crystal & case & theory & r(Ir···O) of the scissile bond in the transition structure [Å] & magnitude of the imaginary vibrational wavenumber at the saddle point, slab kept rigid [cm^-1] & net atomic Bader charges summed over the adsorbate in the transition state [e] & zero-point vibrational energy correction to the forward reaction barrier [eV] \\
\hline
splitting of an acac ligand from adsorbed Ir(acac)3, giving adsorbed Ir(acac)2 and co-adsorbed acac, on the iridium (211) surface precovered with 5.5 CH3 per square nanometre & 1.82 nm² cell, acac: acetylacetonate & rev-vdW-DF2 & 2.42 & 139 & -0.75 & -0.10 \\